Calculated properties

Al2 Rh1 (Fm$\bar{3}$m) was studied in DFT (LDA), where its mean density of states in a window of roughly ±0.4 eV centred on E$_F$ equals 0.455 states/eV per atom.
Within DFT-HSE06, a (100) slab of In6 Mg2 Sr1 (Immm) (6.7-Å-thick slab) (remark: doubtful: the cells may differ in a second way, such as a distortion that only some of them made, so their differences needn't come from the stated change) is found to have an E$_{vac}$ − E$_F$ of 3.6 eV.
A (11$\bar{2}$0) slab of Ag2 Au1 Sr1 (R3m) (9.3-Å-thick slab) was studied in DFT-HSE06, where its computed band-gap energy equals 0.0 eV.
A neutral missing lanthanum atom (site 3 of 3) in Ir2 La5 O12 (C2/m) (relative to the pure elements, supercell of 38 atoms) was studied in BLYP (remark: doubtful: it includes the strain energy of another functional's geometry), where its E$_{form}$ equals 10.8 eV.
Mg2Pb2S3Se (Pm) was studied in HISS, where its computed maximum gap around the Fermi energy equals 1.483 eV and its computed energy gap between occupied and unoccupied states equals 1.483 eV.
A neutral missing fluorine atom in F6 Mg2 Pb1 (P$\bar{3}$1m) (simulation box of 27 atoms) was studied in DFT-r2SCAN, where its mean outward displacement of first-shell atoms from the defect site equals 0.145 angstrom and its maximum displacement of a host atom from its unrelaxed position equals 0.396 angstrom.
Within DFT-r2SCAN, a phosphorus substitutional on tellurium in Hf3 Te1 (P1) (1 out of 8) is found to have a substitution energy E$_{sub}$ of -1.7 eV.
A (10$\bar{1}$0) slab of N2 O1 Ti6 (P$\bar{3}$1m) (8.9-Å-thick slab) was studied in r²SCAN+D3(BJ)-ATM, where its E$_{vac}$ − E$_F$ equals 3.1 eV.
Within DFT-HSE06, a (100) slab of Pt8 Sn1 (I4/mmm) (8.4-Å-thick slab) is found to have a computed band-gap energy of 0.0 eV.
Within HISS, alpha-PbO2-type titanium(IV) oxide is found to have a computed direct gap E$_g$,dir of 5.061 eV. As measured, TiO2 (anatase, I41/amd) has a smallest direct gap of 3.5 eV.
A (001) slab of KAuI$_4$ (potassium tetraiodoaurate(III)) (P2$_1$/c) (13.5-Å-thick slab) was studied in HISS, where its IP equals 6.5 eV.
O6 Ta1 Ti2 (P4$_2$/mnm) was studied in DFT-HSE06, where its magnetization M equals 0.1 μB per atom.